Relaxed structures from a DFT study of these cases:
- bulk tetragonal (P4mm) PbZr0.5Ti0.5O3; ordered alloy, stress-free
- bulk CsCl-type IrAl; stress-free
- a shorted capacitor of tetragonal (P4mm) PbZr0.5Ti0.5O3 (001) between Ir-ended IrAl(001) electrodes; 17 cation planes thick, ending in PbO, ordered alloy, CsCl-type IrAl strained to fit the film, abrupt single-domain model

They can include metastable forms, forms that only their symmetry keeps from distorting, and reference structures, such as a clean host or a free molecule. Many lattices were held, and may come from another functional. Learned potentials proposed many of the starting structures, and made any amorphous part.

A periodic stack of film and electrode (12 Al, 16 Ir, 50 O, 18 Pb, 8 Ti and 8 Zr atoms), relaxed in r2SCAN+rVV10 with its third lattice vector free:
112
Lattice="5.6398 0 0 0 5.6398 0 0 0 48.578" pbc="T T T"
Pb 0 0 0.082
Pb 2.82 2.82 0.082
O 1.362 1.458 1.591
O 4.278 1.458 1.591
O 1.362 4.181 1.591
O 4.278 4.181 1.591
Zr 2.82 0 1.887
Ti 0 2.82 1.965
O 0 2.82 3.712
O 2.82 0 3.859
Pb 0 0 4.278
Pb 2.82 2.82 4.278
O 1.362 1.458 5.82
O 4.278 1.458 5.82
O 1.362 4.181 5.82
O 4.278 4.181 5.82
Zr 2.82 0 6.158
Ti 0 2.82 6.211
O 0 2.82 7.96
O 2.82 0 8.133
Pb 0 0 8.537
Pb 2.82 2.82 8.537
O 1.362 1.458 10.08
O 4.278 1.458 10.08
O 1.362 4.181 10.08
O 4.278 4.181 10.08
Zr 2.82 0 10.419
Ti 0 2.82 10.47
O 0 2.82 12.219
O 2.82 0 12.397
Pb 0 0 12.801
Pb 2.82 2.82 12.801
O 1.362 1.458 14.344
O 4.278 1.458 14.344
O 1.362 4.181 14.344
O 4.278 4.181 14.344
Zr 2.82 0 14.683
Ti 0 2.82 14.736
O 0 2.82 16.485
O 2.82 0 16.662
Pb 0 0 17.067
Pb 2.82 2.82 17.067
O 1.362 1.458 18.612
O 4.278 1.458 18.612
O 1.362 4.181 18.612
O 4.278 4.181 18.612
Zr 2.82 0 18.949
Ti 0 2.82 19.005
O 0 2.82 20.753
O 2.82 0 20.928
Pb 0 0 21.332
Pb 2.82 2.82 21.332
O 1.362 1.458 22.875
O 4.278 1.458 22.875
O 1.362 4.181 22.875
O 4.278 4.181 22.875
Zr 2.82 0 23.213
Ti 0 2.82 23.266
O 0 2.82 25.015
O 2.82 0 25.191
Pb 0 0 25.593
Pb 2.82 2.82 25.593
O 1.362 1.458 27.137
O 4.278 1.458 27.137
O 1.362 4.181 27.137
O 4.278 4.181 27.137
Zr 2.82 0 27.48
Ti 0 2.82 27.526
O 0 2.82 29.276
O 2.82 0 29.457
Pb 0 0 29.845
Pb 2.82 2.82 29.845
O 1.362 1.458 31.381
O 4.277 1.458 31.381
O 1.362 4.182 31.381
O 4.277 4.182 31.381
Zr 2.82 0 31.769
Ti 0 2.82 31.766
O 0 2.82 33.541
O 2.82 0 33.771
Pb 0 0 33.982
Pb 2.82 2.82 33.982
Ir 0 0 36.607
Ir 2.82 0 36.587
Ir 0 2.82 36.612
Ir 2.82 2.82 36.607
Al 1.41 1.41 38.123
Al 4.23 1.41 38.123
Al 1.41 4.229 38.123
Al 4.23 4.229 38.123
Ir 0 0 39.803
Ir 2.82 0 39.791
Ir 0 2.82 39.811
Ir 2.82 2.82 39.803
Al 1.41 1.409 41.371
Al 4.229 1.409 41.371
Al 1.41 4.23 41.371
Al 4.229 4.23 41.371
Ir 0 0 42.963
Ir 2.82 0 42.982
Ir 0 2.82 42.977
Ir 2.82 2.82 42.963
Al 1.409 1.411 44.582
Al 4.231 1.411 44.582
Al 1.409 4.229 44.582
Al 4.231 4.229 44.582
Ir 0 0 46.003
Ir 2.82 2.82 46.003
Ir 2.82 0 46.171
Ir 0 2.82 46.15
O 2.82 0 48.148
O 0 2.82 48.071
